Compound, Symmetry, Method, Result
Mn2Pd3Sn, C2/m, DFT (r2SCAN), "sizes of spin moments (with spin-orbit coupling, Mn) 4.16 μB"
Hf6PdGe2, P-62m, DFT (r2SCAN), interband ε2 (0.5 eV) 80; interband ε2 (0.75 eV) 44; interband ε2 (1 eV) 21; interband ε2 (1.25 eV) 21; interband ε2 (1.5 eV) 27; interband ε2 (2 eV) 23